| formula | space group | case | method | remark | EA [eV] | experimental value |
|---|---|---|---|---|---|---|
| R8 Ge | - | (11-20) surface, slab thickness 12.5 Å, H-passivated | DFT (LDA) | - | 4.29 | - |
| 2H-WTe2 | P63/mmc | sheet, 2 layers | revPBE | - | 3.42 | - |
| monoclinic HfO2 | P21/c | (001) surface, 7.9 Å film | DFT-PBE | doubtful: a label or description may not fit the structure that was computed | 2.88 | HfO2 (phase not stated): electron affinity = 2.5 eV |
| ordered In₀.₅Al₀.₅N | P3m1 | (11-20) surface, film 8.3 angstroms in thickness | DFT-PBE | - | 4.33 | - |
| BiSb₅Te₉ | Cm | ultrathin sheet, 1-layer | PBE+D3(BJ) | - | 4.20 | - |
| GaAlAs2 | Cm | (010) surface, 8.0 Å film | HSE06@PBE | - | 3.86 | - |
| ordered InSe₀.₅S₀.₅ | R3m | ultrathin sheet, 4-layer slab | PBE+rVV10L | doubtful | 4.59 | - |
| AlN | - | (10-10)-cut slab, t ≈ 8 Å, outermost Al atoms replaced with In | DFT-PBE | - | 4.18 | - |
| α-quartz SiO₂ | P3₂21 | (0001) surface, film 5.5 angstroms in thickness | DFT-PBE | - | 4.92 | SiO2 (phase not stated): electron affinity = 0.9 eV |
| PbS | - | (001) film, about 12 Å thick, with Cd for the outermost Pb | r2SCAN+rVV10 | - | 4.56 | - |
| zinc-blende CuCl | F-43m | (110) surface, 7.5 Å film | DFT-HSE06 | - | 3.30 | - |
| ordered W₀.₅Mo₀.₅S₂ | Cm | ultrathin sheet, 1-layer | LAK | - | 4.07 | - |
| InAlO₃ | R3m | (11-20) surface, film 9.7 angstroms in thickness | DFT-r2SCAN | - | 4.00 | - |
| tiemannite (HgSe) | - | (110) surface, film 13.1 angstroms in thickness | r2SCAN+D3(BJ) | - | 5.00 | - |
| YAlO₃ | Pnma | (100) surface, film 8.0 angstroms in thickness | DFT-PBEsol | - | 2.81 | - |
| Bi2Sb2Se3Te3 | - | sheet | WC | doubtful | 4.80 | - |
| InBAlAs₃ | Imm2 | (100) surface, film 7.6 angstroms in thickness | DFT-r2SCAN | - | 4.38 | - |
| ScCl₃ | - | ultrathin sheet | DFT-HSE06 | - | 3.66 | - |
| Sn₃SSe₅ | Cm | ultrathin sheet, 2-layer slab | r2SCAN+D3(BJ) | doubtful | 5.19 | - |
| Si₃H | - | ultrathin sheet | DFT-PBEsol | - | 3.84 | - |
| HfGeO₄ | I4₁/a | (001) surface, film 10.5 angstroms in thickness | DFT-r2SCAN | - | 3.48 | - |
| MgZn₂O₃ | Imm2 | (010) surface, film 14.5 angstroms in thickness | DFT-PBEsol | - | 4.62 | - |
| GaNbO₄ | C2/m | (100) surface, film 17.9 angstroms in thickness | RPBE | - | 4.18 | - |
| ordered Ge₀.₅Si₀.₅O₂ | P-42₁m | (100) surface, film 6.5 angstroms in thickness | DFT (LDA) | - | 5.81 | - |